Simulation summary

Task: estimate the HSE06+D3(BJ) result for I at the Te position (site 2 of 2) in In4Te2SeS [R3m] (site fraction 1/8) (remark: doubtful: it includes the strain energy of another functional's geometry).
Answer: substitution energy 0.6 eV